Calculated properties

c-boron nitride, vanadium dopant on a boron site, charge +1, spin 1/2, about D2d symmetry, nucleus: B with 4 N at 1.55 to 1.57 Å, 4.44 Å from the atom with the most spin, mean of 8 alike
functional: HSE06
nuclear quadrupole coupling constant of ¹¹B: -0.17 MHz
∫(ρ↑ − ρ↓) dV over the atom's Voronoi cell: 0.000 electrons